At the DFT-r2SCAN level, CaZr5C3 (P1) (remark: the magnetic order is undecided) shows a net magnetic moment of 0.01 μB/atom. According to DFT-r2SCAN, Mn4As3 (C2/m) (remark: the magnetic order is undecided) has a net magnetic moment of 0.60 μB/atom. At the HSEsol level, Be4Ge5Sb6Se (F-43m) shows a net magnetic moment of 0.00 μB/atom. According to DFT-r2SCAN, Al6Ba3La6O35Re4Sr6 (C2/m) has a net magnetic moment of 0.00 μB/atom. At the r2SCAN+rVV10 level, Mg2(SO4)S (Imma) shows a net magnetic moment of 0.00 μB/atom. At the DFT-r2SCAN level, double perovskite La2MgO6Sn shows a net magnetic moment of 0.00 μB/atom. According to DFT-r2SCAN, Nd2PbPd (Pmn2_1) (remark: 4f moments left out; the magnetic order is undecided) has a net magnetic moment of 0.10 μB/atom. According to DFT-r2SCAN, AgMg2O8P2 (P-1) (remark: the magnetic order is undecided) has a net magnetic moment of 0.00 μB/atom. According to r2SCAN+U, Ni2O5Y2 (Pmc2_1) has a net magnetic moment of 0.00 μB/atom. According to DFT-r2SCAN, Mn4Ti5 (I4/mmm) (remark: the magnetic order is undecided) has a net magnetic moment of 0.00 μB/atom. According to r2SCAN+rVV10, P4S14Zr3 (C2/m) has a net magnetic moment of 0.00 μB/atom. At the r2SCAN+rVV10 level, As3MoNi3 (Cm) shows a net magnetic moment of 0.00 μB/atom.